First-principles data

Within binary-encounter-Bethe (BEB) theory on G0W0 levels//ωB97X-D3(BJ), gaseous GeMe(NMe2) (name: (dimethylamido)(methyl)germanium) (remark: not checked against measurements) is found to have a total cross section for ionization by electron impact at 70 eV of 15.9 Å², a total cross section for ionization by electron impact at 100 eV of 15.2 Å², a total cross section for ionization by electron impact at 200 eV of 11.7 Å², a total cross section for ionization by electron impact at 500 eV of 6.70 Å² and a total cross section for ionization by electron impact at 1000 eV of 4.02 Å².

Within binary-encounter-Bethe (BEB) theory on G0W0 levels//ωB97X-D3(BJ), gaseous RuCl3(OH) (name: trichloro(hydroxo)ruthenium) (remark: not checked against measurements) is found to have a total cross section for ionization by electron impact at 70 eV of 17.4 Å², a total cross section for ionization by electron impact at 100 eV of 17.0 Å², a total cross section for ionization by electron impact at 200 eV of 13.6 Å², a total cross section for ionization by electron impact at 500 eV of 8.03 Å² and a total cross section for ionization by electron impact at 1000 eV of 4.87 Å².

gaseous NiF (name: nickel monofluoride) was studied in binary-encounter-Bethe (BEB) theory on Hartree-Fock orbitals with an ωB97M-V threshold (remark: not checked against measurements), where its total cross section for ionization by electron impact at 70 eV equals 4.54 Å², its total cross section for ionization by electron impact at 100 eV equals 4.87 Å², its total cross section for ionization by electron impact at 200 eV equals 4.70 Å², its total cross section for ionization by electron impact at 500 eV equals 3.38 Å² and its total cross section for ionization by electron impact at 1000 eV equals 2.25 Å².

gaseous SbCl2(NMe2) (name: dichloro(dimethylamido)antimony) was studied in binary-encounter-Bethe (BEB) theory on G0W0 levels//ωB97X-D3(BJ) (remark: not checked against measurements), where its total cross section for ionization by electron impact at 70 eV equals 19.7 Å², its total cross section for ionization by electron impact at 100 eV equals 18.8 Å², its total cross section for ionization by electron impact at 200 eV equals 14.5 Å², its total cross section for ionization by electron impact at 500 eV equals 8.28 Å² and its total cross section for ionization by electron impact at 1000 eV equals 4.96 Å².

gaseous MoOCl(OH) (name: chloro(hydroxo)oxomolybdenum) was studied in binary-encounter-Bethe (BEB) theory on G0W0 levels//ωB97X-D3(BJ) (remark: not checked against measurements), where its total cross section for ionization by electron impact at 70 eV equals 11.8 Å², its total cross section for ionization by electron impact at 100 eV equals 11.7 Å², its total cross section for ionization by electron impact at 200 eV equals 9.55 Å², its total cross section for ionization by electron impact at 500 eV equals 5.77 Å² and its total cross section for ionization by electron impact at 1000 eV equals 3.54 Å².

gaseous RuF2(CO) (name: carbonyldifluororuthenium) was studied in binary-encounter-Bethe (BEB) theory on G0W0 levels//ωB97X-D3(BJ) (remark: not checked against measurements), where its total cross section for ionization by electron impact at 70 eV equals 10.3 Å², its total cross section for ionization by electron impact at 100 eV equals 10.7 Å², its total cross section for ionization by electron impact at 200 eV equals 9.43 Å², its total cross section for ionization by electron impact at 500 eV equals 6.04 Å² and its total cross section for ionization by electron impact at 1000 eV equals 3.80 Å².

Within binary-encounter-Bethe (BEB) theory on G0W0 levels//ωB97X-D3(BJ), gaseous WMe6 (name: hexamethyltungsten) (remark: not checked against measurements) is found to have a total cross section for ionization by electron impact at 70 eV of 27.2 Å², a total cross section for ionization by electron impact at 100 eV of 26.0 Å², a total cross section for ionization by electron impact at 200 eV of 20.1 Å², a total cross section for ionization by electron impact at 500 eV of 11.6 Å² and a total cross section for ionization by electron impact at 1000 eV of 6.96 Å².

gaseous IrFCl2 (name: dichlorofluoroiridium) was studied in binary-encounter-Bethe (BEB) theory on G0W0 levels//ωB97X-D3(BJ) (remark: not checked against measurements), where its total cross section for ionization by electron impact at 70 eV equals 13.5 Å², its total cross section for ionization by electron impact at 100 eV equals 13.3 Å², its total cross section for ionization by electron impact at 200 eV equals 10.8 Å², its total cross section for ionization by electron impact at 500 eV equals 6.50 Å² and its total cross section for ionization by electron impact at 1000 eV equals 3.97 Å².

gaseous GeH(NMe2) (name: (dimethylamido)hydridogermanium) was studied in binary-encounter-Bethe (BEB) theory on G0W0 levels//ωB97X-D3(BJ) (remark: not checked against measurements), where its total cross section for ionization by electron impact at 70 eV equals 12.8 Å², its total cross section for ionization by electron impact at 100 eV equals 12.2 Å², its total cross section for ionization by electron impact at 200 eV equals 9.36 Å², its total cross section for ionization by electron impact at 500 eV equals 5.35 Å² and its total cross section for ionization by electron impact at 1000 eV equals 3.21 Å².

gaseous WF3(NH2) (name: amidotrifluorotungsten) was studied in binary-encounter-Bethe (BEB) theory on G0W0 levels//ωB97X-D3(BJ) (remark: not checked against measurements), where its total cross section for ionization by electron impact at 70 eV equals 10.6 Å², its total cross section for ionization by electron impact at 100 eV equals 10.9 Å², its total cross section for ionization by electron impact at 200 eV equals 9.49 Å², its total cross section for ionization by electron impact at 500 eV equals 6.03 Å² and its total cross section for ionization by electron impact at 1000 eV equals 3.78 Å².

gaseous AsMe2(OiPr) (name: isopropoxydimethylarsine) was studied in binary-encounter-Bethe (BEB) theory on Hartree-Fock orbitals with an ωB97M-V threshold (remark: not checked against measurements), where its total cross section for ionization by electron impact at 70 eV equals 18.8 Å², its total cross section for ionization by electron impact at 100 eV equals 18.3 Å², its total cross section for ionization by electron impact at 200 eV equals 14.5 Å², its total cross section for ionization by electron impact at 500 eV equals 8.50 Å² and its total cross section for ionization by electron impact at 1000 eV equals 5.14 Å².

gaseous SiH2(NH2)2 (name: diaminosilane) was studied in binary-encounter-Bethe (BEB) theory on G0W0 levels//ωB97X-D3(BJ) (remark: not checked against measurements), where its total cross section for ionization by electron impact at 70 eV equals 9.61 Å², its total cross section for ionization by electron impact at 100 eV equals 9.28 Å², its total cross section for ionization by electron impact at 200 eV equals 7.27 Å², its total cross section for ionization by electron impact at 500 eV equals 4.22 Å² and its total cross section for ionization by electron impact at 1000 eV equals 2.54 Å².